{"compound": "L21 NbFe₂Al", "method": "optB86b-vdW", "ΔH_f [eV atom⁻¹]": -0.43}
{"compound": "ordered Sn₀.₂₅Ge₀.₇₅S", "space_group": "C2/m", "method": "PBEsol", "ΔH_f [eV atom⁻¹]": -0.33}
{"compound": "K3CuCr2O8", "space_group": "P-3m1", "method": "PBEsol", "ΔH_f [eV atom⁻¹]": -1.85}
{"compound": "In₃GaAl₃P₇", "space_group": "R3m", "method": "PBE+D3", "remark": "doubtful: it includes the strain energy of another functional's geometry", "ΔH_f [eV atom⁻¹]": -0.44}
{"compound": "Ta₃FeS₆", "space_group": "P6₃22", "system": "FM spin arrangement", "method": "r2SCAN", "remark": "doubtful: it includes the strain energy of another functional's geometry", "ΔH_f [eV atom⁻¹]": -1.12}
{"compound": "LiFeAlF₆", "space_group": "P321", "method": "PBE+U", "ΔH_f [eV atom⁻¹]": -3.32}
{"compound": "TlAlBi₂", "space_group": "P4/mmm", "method": "PET-OMAD-S (machine-learned potential)", "ΔH_f [eV atom⁻¹]": 0.15}
{"compound": "WSnSe₂Te₂", "space_group": "P3m1", "method": "PBE", "remark": "doubtful: it includes the strain energy of another functional's geometry", "ΔH_f [eV atom⁻¹]": -0.07}